Within r²SCAN+rVV10, RuAl(110) in contact with tetragonal zirconia-structured HfO2(101) is found to have an equilibrium interface separation d_eq of 1.53 Å.
Cu(001) on AlF3(10−10) (rhombohedral trifluoride structure) was studied in r²SCAN+rVV10, where its equilibrium interface separation d_eq equals 2.41 Å.
Co(0001) in contact with ZnWO4(010) was studied in r²SCAN+rVV10, where its equilibrium interface separation d_eq equals 1.91 Å.
Tl(0001) on Si-ended La2SiO5(010) (X1 oxyorthosilicate structure) was studied in r²SCAN+rVV10, where its equilibrium interface separation d_eq equals 2.36 Å.
Within r²SCAN+rVV10, RuAl(110) in contact with SrF2(110) is found to have an equilibrium interface separation d_eq of 2.34 Å.
Ag(111) in contact with Mo2C(101) was studied in r²SCAN+rVV10, where its equilibrium interface separation d_eq equals 2.05 Å.
Au(001) on TiO2(101) (rutile structure) was studied in r²SCAN+rVV10, where its equilibrium interface separation d_eq equals 2.13 Å.
Within r²SCAN+rVV10, Ni(111) in contact with MoO3(100) is found to have an equilibrium interface separation d_eq of 1.70 Å.
Within r²SCAN+rVV10, Ru(0001) on TiO2-ended SrTiO3(001) (cubic perovskite structure) is found to have an equilibrium interface separation d_eq of 2.04 Å.
Pt(001) on CdF2(110) (fluorite structure) was studied in r²SCAN+rVV10, where its equilibrium interface separation d_eq equals 2.38 Å.
Within r²SCAN+rVV10, Rh(001) on BaO(001) (rock salt structure) is found to have an equilibrium interface separation d_eq of 2.29 Å.
Ni(001) in contact with CeO2(111) was studied in r²SCAN+rVV10, where its equilibrium interface separation d_eq equals 1.51 Å.
Within r²SCAN+rVV10, Al(111) on MgAl2O4(001) (spinel structure) is found to have an equilibrium interface separation d_eq of 2.42 Å.
Re(0001) in contact with Ta2O5(110) was studied in r²SCAN+rVV10, where its equilibrium interface separation d_eq equals 1.94 Å.
Ru(0001) on MgF2(100) (rutile structure) was studied in r²SCAN+rVV10, where its equilibrium interface separation d_eq equals 2.37 Å.
Within r²SCAN+rVV10, V(110) in contact with tetragonal zirconia-structured HfO2(101) is found to have an equilibrium interface separation d_eq of 1.30 Å.
Ni(001) on SrO(001) (rock salt structure) was studied in r²SCAN+rVV10, where its equilibrium interface separation d_eq equals 2.36 Å.
Within r²SCAN+rVV10, Pd(111) in contact with Sr-terminated SrHfO3(101) is found to have an equilibrium interface separation d_eq of 2.39 Å.
Pt(111) on KTaO3(110) (cubic perovskite structure) was studied in r²SCAN+rVV10, where its equilibrium interface separation d_eq equals 1.82 Å.
Ni(111) in contact with Y2Si2O7(110) was studied in r²SCAN+rVV10, where its equilibrium interface separation d_eq equals 2.07 Å.
Mg(0001) in contact with HfC(110) was studied in r²SCAN+rVV10, where its equilibrium interface separation d_eq equals 2.09 Å.
Ru(0001) in contact with baddeleyite-structured HfO2(001) was studied in r²SCAN+rVV10, where its equilibrium interface separation d_eq equals 1.76 Å.
Co(0001) on LaScO3(001) (orthorhombic perovskite structure) was studied in r²SCAN+rVV10, where its equilibrium interface separation d_eq equals 1.73 Å.
Pb(111) in contact with CaZrO3(001) was studied in r²SCAN+rVV10, where its equilibrium interface separation d_eq equals 2.48 Å.
CuZn(110) in contact with ZnO(10−10) was studied in r²SCAN+rVV10, where its equilibrium interface separation d_eq equals 2.12 Å.
Within r²SCAN+rVV10, Ag(111) in contact with polar orthorhombic hafnia-structured HfO2(110) is found to have an equilibrium interface separation d_eq of 2.32 Å.
Within r²SCAN+rVV10, Pt(111) in contact with YPO4(100) is found to have an equilibrium interface separation d_eq of 2.06 Å.
CuAu(101) in contact with tetragonal zirconia-structured HfO2(101) was studied in r²SCAN+rVV10, where its equilibrium interface separation d_eq equals 1.99 Å.
Cu(111) in contact with SrO(001) was studied in r²SCAN+rVV10, where its equilibrium interface separation d_eq equals 2.59 Å.
Pd(001) in contact with corundum-structured Al2O3(01−12) was studied in r²SCAN+rVV10, where its equilibrium interface separation d_eq equals 2.05 Å.
Within r²SCAN+rVV10, Cu(111) on HfSiO4(101) (zircon structure) is found to have an equilibrium interface separation d_eq of 2.29 Å.
Within r²SCAN+rVV10, NiAl(110) in contact with KBr(110) is found to have an equilibrium interface separation d_eq of 3.05 Å.